gas-phase electron-impact dissociative ionization BOCl + e⁻ → Cl⁺ + BO + 2e⁻ | B2GP-PLYP-D3(BJ)//ωB97X-D3(BJ) (remark: not checked against measurements) | thermochemical threshold E_th(0 K) 17.99 eV
gas-phase ion-pair formation e⁻ + W(SiMe3)F5 → W(SiMe3)F4⁺ + F⁻ + e⁻ | ωB97M-V//ωB97X-D3(BJ) (remark: not checked against measurements; a ground state's spin is unsure) | thermochemical threshold E_th(0 K) 8.61 eV
the gas-phase dissociative electron attachment e⁻ + CuF(OH) → CuF + OH⁻ | r2SCAN-D4//ωB97X-D3(BJ) (remark: not checked against measurements; the double hybrid and the other functionals disagree) | thermochemical threshold E_th(0 K) 1.70 eV
electron-impact ion-pair formation from gas-phase CFCl giving CCl⁺ and F⁻ | CCSD(T)//ωB97X-D3(BJ) (remark: not checked against measurements) | thermochemical threshold E_th(0 K) 10.35 eV
reaction RuO3F(g) + e⁻ → RuO2F⁻(g) + O(g) | PBE0-D3(BJ)//ωB97X-D3(BJ) (remark: not checked against measurements) | thermochemical threshold E_th(0 K) 0.20 eV
electron-impact cracking of ReO2Br gas to ReO2⁺ + Br + 2e⁻ | B2GP-PLYP-D3(BJ)//ωB97X-D3(BJ) (remark: not checked against measurements; a ground state's spin is unsure) | thermochemical threshold E_th(0 K) 13.34 eV
gas-phase dissociative electron attachment e⁻ + dioxane → C4H7O2 (SMILES [CH]1COCCO1) + H⁻, parent molecule: 1,4-dioxane | PBE0-D3(BJ)//ωB97X-D3(BJ) (remark: not checked against measurements) | thermochemical threshold E_th(0 K) 3.33 eV
dissociation of an isolated WHF molecule into WF and H⁻ upon capture of a free electron | PBE0-D3(BJ)//ωB97X-D3(BJ) (remark: not checked against measurements) | thermochemical threshold E_th(0 K) 2.41 eV
gas-phase ion-pair formation e⁻ + GeMe(OH) → Ge(OH)⁺ + CH3⁻ + e⁻ | CCSD(T)//ωB97X-D3(BJ) (remark: not checked against measurements) | thermochemical threshold E_th(0 K) 9.61 eV
the gas-phase dissociative ionization e⁻ + BH2(tBu) → BH2 + tBu⁺ + 2 e⁻ | CCSD(T)//ωB97X-D3(BJ) (remark: not checked against measurements) | thermochemical threshold E_th(0 K) 10.90 eV
the gas-phase dissociative electron attachment e⁻ + CoOBr → CoBr + O⁻ | PBE0-D3(BJ)//ωB97X-D3(BJ) (remark: not checked against measurements) | thermochemical threshold E_th(0 K) 2.71 eV
gas-phase dissociative ionization e⁻ + SnCl2(NEtMe) → SnCl(NEtMe) + Cl⁺ + 2 e⁻ | B2GP-PLYP-D3(BJ)//ωB97X-D3(BJ) (remark: not checked against measurements) | thermochemical threshold E_th(0 K) 15.01 eV
gas-phase dissociative ionization e⁻ + Mo(NtBu)H → Mo(NtBu)⁺ + H + 2 e⁻ | ωB97M-V//ωB97X-D3(BJ) (remark: not checked against measurements) | thermochemical threshold E_th(0 K) 9.00 eV
electron-impact ion-pair formation from gas-phase MoO2Cl2(AsH3) giving MoOCl2(AsH3)⁺ and O⁻ | r2SCAN-D4//ωB97X-D3(BJ) (remark: not checked against measurements) | thermochemical threshold E_th(0 K) 11.71 eV
gas-phase dissociative electron attachment e⁻ + SnMe2Et → SnMe2 + C2H5⁻ | B2GP-PLYP-D3(BJ)//ωB97X-D3(BJ) (remark: not checked against measurements) | thermochemical threshold E_th(0 K) 1.76 eV
gas-phase dissociative electron attachment e⁻ + Ir(MeCp)(C2H4) → Ir(C2H4) + MeCp⁻ | r2SCAN-D4//ωB97X-D3(BJ) (remark: not checked against measurements) | thermochemical threshold E_th(0 K) 2.35 eV